Computed values

carborundum (P3m1) | optB88-vdW | DOS within ~0.2 eV of EF: 0.252 states/eV per atom
SnCd4S4Se (R3m), same cell size and shape as SnGe4S4Se | rev-vdW-DF2 | DOS within ~0.2 eV of EF: 0.105 states/eV per atom
Co2ZrSi6 (P-3m1) | GGA-PBE | DOS within ~0.2 eV of EF: 0.309 states/eV per atom
Si5C4Ge (R3m), at p = 2.5 GPa | GGA-PBE (remark: doubtful: the cell's symmetry or starting geometry may have kept it from a lower structure) | DOS within ~0.2 eV of EF: 0.219 states/eV per atom